Calculated properties

## gaseous Fe(OAc)2, name: bis(acetato)iron
PBE0-D3(BJ)//ωB97X-D3(BJ) results
remark: not checked against measurements
ionisation energy (vertical): 8.48 eV
IP_ad: 7.98 eV
EA (vertical): 0.22 eV
EA (adiabatic, to the rearranged anion): 0.79 eV
VDE of the rearranged anion: 1.96 eV

## gaseous Hf(NMe2)2(NEtMe), name: bis(dimethylamido)(ethylmethylamido)hafnium
r²SCAN-D4//ωB97X-D3(BJ) results
remark: not checked against measurements
ionisation energy (vertical): 5.42 eV
IP_ad: 5.20 eV

## gaseous Au(PF3), name: (trifluorophosphine)gold
CCSD(T)//ωB97X-D3(BJ) results
remark: not checked against measurements
ionisation energy (vertical): 7.50 eV
IP_ad: 7.22 eV
EA (vertical): 1.10 eV
electron affinity (adiabatic): 2.17 eV
anion VDE: 2.91 eV

## gaseous S2F10, name: disulfur decafluoride
ωB97M-V//ωB97X-D3(BJ) results
remark: probably too low, as the hole spreads too widely
ionisation energy (vertical): 13.17 eV

## gaseous TeMe(vinyl), name: methyl(vinyl)tellurium
B2GP-PLYP-D3(BJ)//ωB97X-D3(BJ) results
remark: not checked against measurements
ionisation energy (vertical): 7.72 eV
IP_ad: 7.66 eV

## gaseous ZrF4(NMe3), name: tetrafluoro(trimethylamine)zirconium
B2GP-PLYP-D3(BJ)//ωB97X-D3(BJ) results
remark: not checked against measurements
ionisation energy (vertical): 10.71 eV
adiabatic ionisation potential (AIP) for forming the cation as weakly bound fragments: 8.70 eV

## gaseous SnCl3(StBu), name: (tert-butanethiolato)trichlorotin
PBE0-D3(BJ)//ωB97X-D3(BJ) results
remark: not checked against measurements
ionisation energy (vertical): 9.38 eV
IP_ad: 8.95 eV
EA (vertical): 0.92 eV
electron affinity (adiabatic): 2.07 eV
anion VDE: 3.29 eV

## gaseous YF2, name: yttrium difluoride
B2GP-PLYP-D3(BJ)//ωB97X-D3(BJ) results
remark: not checked against measurements
ionisation energy (vertical): 6.60 eV
EA (vertical): 1.14 eV
electron affinity (adiabatic): 1.17 eV
anion VDE: 1.22 eV

## gaseous PdBr2, name: palladium dibromide
r²SCAN-D4//ωB97X-D3(BJ) results
remark: not checked against measurements
ionisation energy (vertical): 9.33 eV
IE_ad (rearranged cation structure): 9.57 eV
EA (vertical): 2.78 eV
electron affinity (adiabatic): 3.88 eV
anion VDE: 3.84 eV

## gaseous CF3OCF=CF2, name: perfluoro(methyl vinyl ether)
CCSD(T)//ωB97X-D3(BJ) results
ionisation energy (vertical): 10.74 eV
IP_ad: 9.68 eV
electron affinity (adiabatic): 0.25 eV

## gaseous GeH2(OH2), name: aquadihydridogermanium
PBE0-D3(BJ)//ωB97X-D3(BJ) results
remark: not checked against measurements
ionisation energy (vertical): 8.38 eV
IP_ad: 7.65 eV
electron affinity (adiabatic, anion in loosely held pieces): 1.09 eV
VDE (fragmented anion, loosely held together): 1.59 eV

## gaseous NiClBr, name: bromochloronickel
B2GP-PLYP-D3(BJ)//ωB97X-D3(BJ) results
remark: not checked against measurements
ionisation energy (vertical): 10.98 eV
electron affinity (adiabatic): 3.50 eV

## gaseous FeCl, name: iron monochloride
B2GP-PLYP-D3(BJ)//ωB97X-D3(BJ) results
remark: not checked against measurements; a ground state's spin is unsure
ionisation energy (vertical): 8.11 eV
IP_ad: 7.99 eV
EA (vertical): 1.44 eV
electron affinity (adiabatic): 1.50 eV

## gaseous GeH2(NMe3), name: dihydrido(trimethylamine)germanium
PBE0-D3(BJ)//ωB97X-D3(BJ) results
remark: not checked against measurements
ionisation energy (vertical): 7.46 eV
IP_ad: 6.87 eV
electron affinity (adiabatic, anion in loosely held pieces): 0.14 eV
VDE (fragmented anion, loosely held together): 1.32 eV

## gaseous RhH3, name: rhodium trihydride
B2GP-PLYP-D3(BJ)//ωB97X-D3(BJ) results
remark: not checked against measurements
ionisation energy (vertical): 9.44 eV
IE_ad (rearranged cation structure): 8.60 eV
EA (vertical): 0.10 eV
electron affinity (adiabatic): 0.32 eV
anion VDE: 2.83 eV

## gaseous BH2(CF3), name: (trifluoromethyl)borane
ωB97M-V//ωB97X-D3(BJ) results
ionisation energy (vertical): 12.90 eV
IP_ad: 11.56 eV

## gaseous SbO2F, name: fluorodioxoantimony
PBE0-D3(BJ)//ωB97X-D3(BJ) results
remark: not checked against measurements
ionisation energy (vertical): 11.84 eV
IP_ad: 11.39 eV
EA (vertical): 2.09 eV
electron affinity (adiabatic): 3.48 eV
anion VDE: 4.07 eV

## gaseous MoClBr, name: bromochloromolybdenum
B2GP-PLYP-D3(BJ)//ωB97X-D3(BJ) results
remark: not checked against measurements
ionisation energy (vertical): 8.59 eV
IP_ad: 8.43 eV
EA (vertical): 1.77 eV
electron affinity (adiabatic): 2.46 eV
anion VDE: 2.77 eV

## gaseous Ge(OH)2, name: dihydroxogermanium
r²SCAN-D4//ωB97X-D3(BJ) results
remark: not checked against measurements
ionisation energy (vertical): 10.06 eV
IP_ad: 9.52 eV
electron affinity (adiabatic): 0.18 eV
anion VDE: 0.64 eV

## gaseous Rh(acac)(CO), name: (acetylacetonato)(carbonyl)rhodium
PBE0-D3(BJ)//ωB97X-D3(BJ) results
remark: not checked against measurements
ionisation energy (vertical): 7.58 eV
IP_ad: 7.45 eV
EA (vertical): 1.06 eV
electron affinity (adiabatic): 1.50 eV
anion VDE: 2.12 eV

## gaseous Mn(EtCp)2, name: bis(ethylcyclopentadienyl)manganese
r²SCAN-D4//ωB97X-D3(BJ) results
remark: a ground state's spin is unsure
ionisation energy (vertical): 5.54 eV
IP_ad: 5.53 eV

## gaseous ReO2(OH), name: hydroxodioxorhenium
B2GP-PLYP-D3(BJ)//ωB97X-D3(BJ) results
remark: not checked against measurements; spin-contaminated
ionisation energy (vertical): 9.91 eV

## gaseous SiMe2(OSiH3), name: dimethyl(siloxo)silicon
CCSD(T)//ωB97X-D3(BJ) results
remark: not checked against measurements
ionisation energy (vertical): 7.41 eV
IP_ad: 6.10 eV
EA (vertical): 0.53 eV
electron affinity (adiabatic): 1.23 eV
anion VDE: 1.92 eV

## gaseous Si(SiH3)Cl, name: chloro(silyl)silicon
ωB97M-V//ωB97X-D3(BJ) results
ionisation energy (vertical): 8.54 eV
IP_ad: 8.13 eV

## gaseous iPrCp, name: isopropylcyclopentadienyl radical
PBE0-D3(BJ)//ωB97X-D3(BJ) results
remark: not checked against measurements
ionisation energy (vertical): 7.83 eV
IE_ad (rearranged cation structure): 7.00 eV
EA (vertical): 1.44 eV
anion VDE: 1.84 eV

## gaseous ZrCl4(NCMe), name: (acetonitrile)tetrachlorozirconium
r²SCAN-D4//ωB97X-D3(BJ) results
remark: not checked against measurements
ionisation energy (vertical): 10.03 eV
IP_ad: 9.40 eV
EA (vertical): 0.72 eV
electron affinity (adiabatic, anion in loosely held pieces): 1.22 eV
VDE (fragmented anion, loosely held together): 2.46 eV

## gaseous (CF3)2CHOH, name: hexafluoroisopropanol
PBE0-D3(BJ)//ωB97X-D3(BJ) results
ionisation energy (vertical): 11.91 eV
IP_ad: 11.13 eV

## gaseous ZnHI, name: hydridoiodozinc
B2GP-PLYP-D3(BJ)//ωB97X-D3(BJ) results
remark: not checked against measurements
ionisation energy (vertical): 9.66 eV
IP_ad: 9.51 eV
electron affinity (adiabatic): 0.44 eV

## gaseous Hf(OH)2, name: dihydroxohafnium
B2GP-PLYP-D3(BJ)//ωB97X-D3(BJ) results
remark: not checked against measurements
ionisation energy (vertical): 6.93 eV
IP_ad: 6.55 eV
electron affinity (adiabatic): 0.15 eV
anion VDE: 0.32 eV

## gaseous CF3SF5, name: trifluoromethylsulfur pentafluoride
r²SCAN-D4//ωB97X-D3(BJ) results
remark: this method's mean absolute error is over its lab check's limit
ionisation energy (vertical): 13.11 eV
electron affinity (adiabatic): 1.72 eV

## gaseous SiMe3(NMe2), name: (dimethylamino)trimethylsilane (DMATMS)
B2GP-PLYP-D3(BJ)//ωB97X-D3(BJ) results
remark: not checked against measurements
ionisation energy (vertical): 8.05 eV
IP_ad: 7.51 eV

## gaseous W(CO)4(N2), name: tetracarbonyl(dinitrogen)tungsten
B2GP-PLYP-D3(BJ)//ωB97X-D3(BJ) results
remark: not checked against measurements
ionisation energy (vertical): 8.27 eV
IP_ad: 8.21 eV
EA (vertical): 1.75 eV
electron affinity (adiabatic): 2.00 eV
anion VDE: 2.07 eV